Simulation summary

the Eu3Cu2Zn2P4 (10-10) surface in P-3m1, trigonal (terminated by a half-occupied layer of Eu, with CuZnP2 beneath) was studied in r2SCAN, where its direction-averaged surface stress (tensile positive) equals -0.1 N/m. Within r2SCAN, the Cu2GeTeS2 (110) surface in Imm2, orthorhombic (terminated by a half-occupied layer of Te, with Cu beneath) is found to have a direction-averaged surface stress (tensile positive) of 0.4 N/m. Within r2SCAN, the Ba2TmCu3O6 (101) surface in P4/mmm, tetragonal (CuO-terminated, with Ba beneath) (remark: 4f levels left out) is found to have a direction-averaged surface stress (tensile positive) of 0.8 N/m. Within r2SCAN, a (010)-oriented surface of indium orthoniobate (InNbO4) in P2/c, monoclinic (terminated by 2 O, with In beneath) is found to have a direction-averaged surface stress (tensile positive) of 1.5 N/m. the La3Pt4Ga4 (100) surface in Immm, orthorhombic (La3Pt4Ga4-terminated, with La3Pt4Ga4 beneath) was studied in r2SCAN, where its direction-averaged surface stress (tensile positive) equals 1.7 N/m. the CdPd3O4 (100) surface in Pm-3n, cubic (terminated by a half-occupied layer of CdPd2, with PdO4 beneath) was studied in r2SCAN, where its direction-averaged surface stress (tensile positive) equals 1.0 N/m. Within r2SCAN, the (101) surface of Tb2Ni2Zn in Immm (ending in half a plane of Zn over Tb) is found to have a direction-averaged surface stress (tensile positive) of 1.6 N/m. the Ni3Pt (102) surface in P4/mmm, tetragonal (Ni3Pt-terminated, with Ni3Pt beneath) was studied in r2SCAN, where its direction-averaged surface stress (tensile positive) equals 2.1 N/m. Within r2SCAN, the GdCu2O4 (110) surface in C2/c, monoclinic (terminated by a half-occupied layer of Cu, with GdO beneath) is found to have a direction-averaged surface stress (tensile positive) of 0.4 N/m. Within r2SCAN, the Pt3Ge (101) surface in I4/mcm, tetragonal (Pt-terminated, with PtGe beneath) is found to have a direction-averaged surface stress (tensile positive) of 4.8 N/m. the delta-Pd2Al3 (10-10) surface (terminated by a half-occupied layer of Al, with PdAl beneath) was studied in r2SCAN, where its direction-averaged surface stress (tensile positive) equals 0.4 N/m. the CdZnS2 (010) surface in Pmc2_1, orthorhombic (CdS-terminated, with Zn beneath) was studied in r2SCAN, where its direction-averaged surface stress (tensile positive) equals 0.1 N/m.